Computed values

* Cu2 La2 O5 (Pbam), Zr_Cu, 1 out of 8: PBEsol substitution energy E_sub -6.06 eV
* Ca1 Ir1 O3 (P6322), Sb_Ir, 1 out of 6: AM05 (remark: doubtful: it includes the strain energy of another functional's geometry) substitution energy E_sub -2.00 eV
* Ti3Sn (Pm-3m), Ce substituting for Ti, 1 in 24: MACE-MPA-0 (machine-learned potential) substitution energy E_sub 0.62 eV
* Al2 O7 Rb2 Sb2 (P-3m1), F_O (5-fold site), 1 out of 14: SevenNet-0 (machine-learned potential) substitution energy E_sub -0.26 eV
* Ca2 Mg1 S3 (P-3m1), Zn_Mg, 1 out of 4: PBEsol substitution energy E_sub 2.11 eV
* Al4 Pt2 Ti1 W1 (Pmm2), In_Al (site 2 of 4), 1 out of 16: r2SCAN substitution energy E_sub 1.36 eV
* Ge1 O5 Sr1 Zr1 (C2/c), Ta_Zr, 1 out of 4: PBEsol substitution energy E_sub 2.63 eV
* Mo3 Se8 Ti1 (Pmm2), P_Se (site 3 of 4), 1 out of 16: rVV10 substitution energy E_sub 1.09 eV
* La1 N6 Y5 (C2/m), Sc_Y (site 2 of 3), 1 out of 20: PBEsol substitution energy E_sub 0.16 eV
* In2 O1 Sc6 (Fm-3m), Cd_In, 1 out of 8: PBEsol substitution energy E_sub 0.54 eV
* Ir1 Mg1 Pt1 Sc1 (P4mm), Cd_Mg, 1 out of 8: PBEsol substitution energy E_sub 0.99 eV
* Ag2 Cu1 P1 Se4 (I-4), Ge_P, 1 out of 5: r²SCAN+SOC substitution energy E_sub -0.51 eV
* H4 I1 Na1 O2 (P-1), Se_I, 1 out of 6: MS0 (remark: doubtful: it includes the strain energy of another functional's geometry) substitution energy E_sub 2.18 eV
* C1 Co1 La1 (P42/mmc), Gd_La, 1 out of 8: r2SCAN (remark: doubtful: the cells may be in different spin or electronic states, so their differences needn't come from the stated change) substitution energy E_sub -0.64 eV
* Ca3 Ga1 Mg2 (C2/m), Al_Ga, 1 out of 6: PBEsol substitution energy E_sub 0.50 eV
* Ge1 Te3 Ti1, I_Te in a sheet, 1 out of 24: MACE-MPA-0 (machine-learned potential) substitution energy E_sub 0.00 eV